{"formula": "4H-SiC", "sg": "P63mc", "case": "B on Si's site next to interstitial C, 4H polytype, charge 0, spin 1/2, on the hexagonal site of Si, about Cs symmetry, nucleus: C with 1 B at 1.58 Å and 3 Si at 1.86 to 1.95 Å, 2.49 Å from the atom with the most spin, mean of 2 alike", "xc": "HSE06 hybrid DFT", "¹³C hyperfine tensor eigenvalue with the smallest absolute value [MHz]": 43.9, "middle principal component of the carbon-13 HFC tensor (ordered by magnitude) [MHz]": 44.3, "principal ¹³C hyperfine coupling constant of largest magnitude [MHz]": 54.1, "core-polarization contribution to the ¹³C isotropic hyperfine coupling constant [MHz]": -2.34}